{"compound": "indium phosphide (InP)", "space_group": "F-43m", "system": "Cu on In's site at the In core of the Lomer edge dislocation, Burgers vector 1/2⟨110⟩, line along ⟨110⟩, glide plane (001), core structure: 5/7 ring, one defect per 16.7 Å of line", "method": "r2SCAN meta-GGA", "remark": "the crystal between the cell's cores is strongly sheared", "d_min(Cu–X) in bulk, X = any neighboring atom, charge state -2 [Å]": 2.31, "Löwdin charge of Cu in the bulk, charge state -2 [e]": 0.76}